DFT results

crystal, symmetry, case, method, remark, direction-averaged optical dielectric constant, orientationally averaged refractive index in the long-wavelength limit
Sr₂ScO₃Cl, No. 129, uniaxial [110] strain of +3%, DFT (PBEsol), -, 3.902, 1.975
CsBe4P3, P4/mmm, +1% uniaxial strain along [100], DFT (r2SCAN), doubtful, 7.347, 2.711
MgCd₂Be₂Te₅, No. 119, applied [001]–[110] shear of +1.12%, r²SCAN+D3(BJ), -, 6.721, 2.593
Sc₂CS, No. 122, -, DFT (PBEsol), doubtful, 12.67, 3.559
NaBa₂TaO₅, No. 71, -, r²SCAN+D3(BJ)-ATM, -, 3.837, 1.959
YIn₅O₉, No. 8, -, DFT (PBEsol), doubtful, 5.247, 2.291
CsScTe₂, No. 15, -, DFT (PBEsol), doubtful, 5.023, 2.241
Cs₂SnI₃Br, No. 107, -, GAM, doubtful, 4.019, 2.005